Simulation summary

LuScO3 (P2/m); DFT (PBE); average nearest-neighbor distance at the 7-coordinate Lu site 2.296 Å